Simulation summary

Calculations on the 180° domain wall on (10-10) in wurtzite CdSe (the zigzag inversion boundary IDB*, at -3% biaxial strain across the polar axis) with r²SCAN+rVV10 (remark: not checked against measurements; the cell's two walls may interact; the functionals may have ended in unlike forms of the wall) yield a wall energy of 132.8 mJ/m².

Calculations on the 180° domain wall on (010) in polar orthorhombic (Pca21) ZrO2 (with the tetragonal pattern reversed and the polar layers in register, which is locally Pbca, at -3% biaxial strain across the polar axis) with HSE06 on r²SCAN+rVV10 geometries (remark: not checked against measurements) yield a wall energy of -67.2 mJ/m² and a barrier for the whole wall to move one step (with oxygen staying in its cation tetrahedron) of 337.6 mJ/m².